With r²SCAN, we obtain for Ba<sub>2</sub>KSbO (space group C2/m, No. 12) an atomic volume of 31 Å3/atom.